Calculated properties

r2SCAN+rVV10 gives rhombohedral Sc2SeTe2 in R3m (-2.4% biaxial strain parallel to (0001)) a relative change in the (0001) interplanar spacing of 1.394 %.

HSE06+D3 gives trigonal TiPt2S3Se3 in P3m1 (+1.6% biaxial strain parallel to (0001)) a relative change in the (0001) interplanar spacing of -2.223 %.

r2SCAN+rVV10 gives rhombohedral NbSnPtTe6 in R3 (-2% biaxial strain parallel to (0001)) a relative change in the (0001) interplanar spacing of 2.814 %.

GGA-PBEsol predicts that KPrS2 in R-3m (+1.6% biaxial strain in the (0001) plane) has a relative change in the (0001) interplanar spacing of -1.331 %.

r2SCAN+D3(BJ) predicts that trigonal WHfS2Te2 in P-3m1 (-0.5% biaxial strain parallel to (0001)) has a relative change in the (0001) interplanar spacing of 0.201 %.

HSE predicts that trigonal SrMgZnF6 in P312 (+1% biaxial strain parallel to (0001)) has a relative change in the (0001) interplanar spacing of -1.232 %.

GGA-PBEsol predicts that CuH in P63mc (+2.4% biaxial strain in the (0001) plane) has a relative change in the (0001) interplanar spacing of -3.163 %.

r²SCAN gives Ti4GaC3 in P63/mmc (+2% biaxial strain in the (0001) plane) a relative change in the (0001) interplanar spacing of -0.969 %.